First-principles data

r2SCAN+rVV10 gives the (100) surface of Ba2LaAlSe5 (Cmc21) (ending in Ba2LaAlSe5 over Ba2LaAlSe5) a surface energy per unit area of 0.9 J/m2.
r2SCAN gives the wurtsalt ZnZrN2(11-20) surface (top layer ZnZrN2, then ZnZrN2) a surface energy per unit area of 1.6 J/m2.
r2SCAN predicts that the Mg3SeS2(010) surface (Immm, orthorhombic) (top layer Mg3SeS2, then Mg3SeS2) has a surface energy per unit area of 0.5 J/m2.
r2SCAN gives the (100) surface of Mg2GeO4 (Pnma) (ending in Mg over 2 O) a surface energy per unit area of 1.1 J/m2.
r2SCAN gives the antiperovskite La3InC(110) surface (top layer a half-occupied layer of La, then LaInC) a surface energy per unit area of 0.8 J/m2.
r2SCAN predicts that the ScPdGa2(001) surface (Cmcm, orthorhombic) (top layer Ga, then ScPd) has a surface energy per unit area of 1.6 J/m2.
r2SCAN+rVV10 predicts that the (10-11) surface of La5Sb3 (P63/mcm) (ending in half a plane of La over Sb, La, LaSb, La, Sb, 2 La and Sb) has a surface energy per unit area of 1.0 J/m2.
r2SCAN+rVV10 predicts that the C7H7KO6S(100) surface (P-1, triclinic) (top layer H2O2, then 2 H) has a surface energy per unit area of 0.2 J/m2.
r2SCAN gives the Ca2Fe2Ge2C(100) surface (C2/m, monoclinic) (top layer a half-occupied layer of C, then Ca) a surface energy per unit area of 1.5 J/m2.
r2SCAN gives the epsilon-Cu3Sn(010) surface (Pmmn, orthorhombic) (top layer a half-occupied layer of Cu, then CuSn) a surface energy per unit area of 1.1 J/m2.
r2SCAN predicts that the TlAgO2(10-11) surface (R-3m, rhombohedral) (top layer a half-occupied layer of Ag, then O) has a surface energy per unit area of 0.9 J/m2.
r2SCAN+U gives the Ba7Ca2Mn3Cr2O20(001) surface (C2/m, monoclinic) (top layer O, then a half-occupied layer of Ba and Cr) a surface energy per unit area of 0.7 J/m2.
r2SCAN predicts that the TbPd2Si2(103) surface (I4/mmm, tetragonal) (top layer Pd, then Si) has a surface energy per unit area of 1.4 J/m2.
r2SCAN gives the BaAu(101) surface (Pnma, orthorhombic) (top layer Ba, then BaAu) a surface energy per unit area of 0.5 J/m2.
r2SCAN gives the (001) surface of In2Cr3O8 (C2/m) (ending in half a plane of O over half a plane of Cr, half a plane of O and In) a surface energy per unit area of 1.3 J/m2.
r2SCAN predicts that the Ag4Bi2O5(101) surface (Pnna, orthorhombic) (top layer BiO, then O) has a surface energy per unit area of 0.3 J/m2.
r2SCAN gives the (10-1) surface of Sc6PS5 (C2/m) (ending in Sc6PS5 over Sc6PS5) a surface energy per unit area of 0.7 J/m2.
r2SCAN gives the V6C2N(10-10) surface (P-31m, trigonal) (top layer a half-occupied layer of V2N, then V2C) a surface energy per unit area of 3.2 J/m2.
r2SCAN gives the (110) surface plane of ZnGa2O4 (zinc gallate) (Imma, orthorhombic) (top layer a half-occupied layer of Ga, then ZnGaO4) a surface energy per unit area of 1.4 J/m2.
r2SCAN predicts that the Ni5O4(AsO4)2(110) surface (C2/m, monoclinic) (top layer a half-occupied layer of Ni, then O) has a surface energy per unit area of 1.1 J/m2.
r2SCAN+rVV10 gives the Ca6Te5Se(010) surface (C2/m, monoclinic) (top layer Ca2Te2, then Ca2TeSe) a surface energy per unit area of 0.8 J/m2.
r2SCAN predicts that the (112) surface of Nb2AuSn (I4/mmm) (ending in Nb2AuSn over Nb2AuSn) has a surface energy per unit area of 1.6 J/m2.
r2SCAN predicts that the C14 YOs2(0001) surface (P63/mmc, hexagonal) (top layer a half-occupied layer of Os, then Y) has a surface energy per unit area of 2.2 J/m2.
r2SCAN predicts that the (110) surface plane of Cs (cesium) (Fm-3m, cubic) (top layer a half-occupied layer of Cs, then Cs) has a surface energy per unit area of 0.1 J/m2.
r2SCAN+U predicts that the beta-cobalt tetraborate(001) surface (top layer a half-occupied layer of O, then a half-occupied layer of B, a half-occupied layer of O and CoB2O3) has a surface energy per unit area of 1.0 J/m2.
r2SCAN predicts that the (10-11) surface of hcp Tc (P63/mmc) (ending in Tc over Tc) has a surface energy per unit area of 3.0 J/m2.
r2SCAN gives the RuB2-type osmium diboride(110) surface (top layer B, then Os) a surface energy per unit area of 2.1 J/m2.
r2SCAN gives the (101) surface of Cu3AlSe4 (I-42m) (ending in half a plane of Cu over Se, Cu, Se and Al) a surface energy per unit area of 0.6 J/m2.
r2SCAN predicts that the (10-10) surface of Zr2NiAs2 (P63/mmc) (ending in As (out of Zr2As) over 2 Zr (out of Zr2As) and Ni2As2) has a surface energy per unit area of 1.6 J/m2.
r2SCAN+rVV10 predicts that the InSiS3(2-1-15) surface (P-31m, trigonal) (top layer 3 S (out of In2S6), then Si, In2S3 (out of In2S6) and Si) has a surface energy per unit area of 0.3 J/m2.
r2SCAN predicts that the Sc2MgSi2(110) surface (P4/mbm, tetragonal) (top layer a half-occupied layer of Mg, then Sc) has a surface energy per unit area of 1.6 J/m2.
r2SCAN predicts that the (100) surface of ScFeB4 (Pbam) (ending in B (out of ScFeB) over B, ScFe (out of ScFeB) and B) has a surface energy per unit area of 3.5 J/m2.